optB88-vdW run on MgAg2SnTe3Se (Amm2, orthorhombic), ordered Cm structure with 42% unlike-atom pairs (remark: doubtful: it includes the strain energy of another functional's geometry) finished: energy relative to the Cm order with 50% unlike pairs = 5.751 meV/atom